{"compound": "antiperovskite TlY3C(210)", "space_group": "Pm-3m", "method": "r²SCAN", "work function Φ [eV]": 2.98}
{"compound": "L21 GaTiFe2(311)", "method": "r²SCAN", "work function Φ [eV]": 3.82}
{"compound": "GaIrTi6(100)", "space_group": "Pm-3", "method": "r²SCAN", "work function Φ [eV]": 3.79}
{"compound": "cubic Laves phase Os2La(331)", "method": "r²SCAN", "work function Φ [eV]": 3.10}
{"compound": "Ni2ThH6(11-20)", "space_group": "P6/mmm", "system": "without spin polarization", "method": "r²SCAN", "work function Φ [eV]": 4.02}
{"compound": "MoVZr(031)", "space_group": "Imma", "method": "r²SCAN", "work function Φ [eV]": 3.59}
{"compound": "Ta4N5(001)", "space_group": "I4/m", "method": "r²SCAN", "work function Φ [eV]": 2.92}
{"compound": "GaMnB(010)", "space_group": "Cmcm", "method": "r²SCAN", "work function Φ [eV]": 4.36}